DFT results

According to our DFT code (r2SCAN), Ge_(1−x)Si_x (x = 10%) doped with 10^20.6 cm⁻³ Ga and grown at 900 °C has a common logarithm of the solubility per cubic centimeter of 20.92.

At the HSE (33% exact exchange) defect energies with mass action level, CuGaSe₂ containing 10^19 Li atoms/cm³, grown at 950 °C, anion richness 1 (0 = anion-poor, 1 = anion-rich) and copper share 1 (remark: a lower limit) shows a common logarithm of the solubility per cubic centimeter of 21.50.

According to VASP (PBEsol with hybrid band edges), CuInSe₂ containing 10^20.7 Zn atoms/cm³, grown at 850 °C, anion richness 1 (0 = anion-poor, 1 = anion-rich) and copper share 1 (remark: a lower limit) has a common logarithm of the solubility per cubic centimeter of 21.50.

According to VASP (PBEsol with hybrid band edges), lithium-doped CuBr with a dopant concentration of 10^20.5 cm⁻³, grown at 100 °C and anion share 1 (remark: a lower limit) has a common logarithm of the solubility per cubic centimeter of 21.50.

According to HSE06 defect energies in mass-action equilibrium, CuScO₂ doped with magnesium (10^20.7 atoms/cm³) and silver (10^20.5 atoms/cm³) at a growth temperature of 950 °C, an anion share of 1 and a copper share of 0.5 has a common logarithm of the solubility per cubic centimeter of 19.93 and a dopant chemical potential relative to saturation of 0.348 eV.

At the DFT code (r2SCAN) level, CuAlS₂ containing 10^20.2 Zn atoms/cm³, grown at 950 °C, anion richness 1 (0 = anion-poor, 1 = anion-rich) and copper share 1 shows a common logarithm of the solubility per cubic centimeter of 21.20 and a dopant chemical potential relative to saturation of -0.262 eV.

According to our DFT code (r2SCAN), CuGaO₂ containing 10^20.65 Mg atoms/cm³, grown at 1100 °C, anion richness 0.8 (0 = anion-poor, 1 = anion-rich) and copper share 1 (remark: a lower limit) has a common logarithm of the solubility per cubic centimeter of 21.50.

According to our DFT code (r2SCAN), GaAs with 40% AlAs, doped with 10^19.5 cm⁻³ Be, grown at 900 °C with anion share 0.7 has a common logarithm of the solubility per cubic centimeter of 20.48 and a dopant chemical potential relative to saturation of -0.501 eV.

According to HSE (33% exact exchange) defect and phase energies in mass action, ZnTe with 1% ZnSe, doped with 10^19.93 cm⁻³ P and 10^19.3 cm⁻³ Cl, grown at 1000 °C with anion share 0.32 has a common logarithm of the solubility per cubic centimeter of 19.66 and a dopant chemical potential relative to saturation of 0.174 eV.

According to VASP (PBEsol), AlAs, doped with 10^17.2 cm⁻³ Be and 10^19.1 cm⁻³ Te, grown at 900 °C with anion share 0.1 has a common logarithm of the solubility per cubic centimeter of 19.38 and a dopant chemical potential relative to saturation of -0.408 eV.

At the VASP (PBEsol with hybrid band edges) level, BP, doped with 10^18 cm⁻³ Be and 10^16 cm⁻³ O, grown at 1100 °C with anion share 1 (remark: an upper limit) shows a common logarithm of the solubility per cubic centimeter of 10.00.

According to HSE (33% exact exchange) defect and phase energies in mass action, magnesium-doped InP with a dopant concentration of 10^17.3 cm⁻³, grown at 950 °C and anion share 0 has a common logarithm of the solubility per cubic centimeter of 19.67 and a dopant chemical potential relative to saturation of -0.543 eV.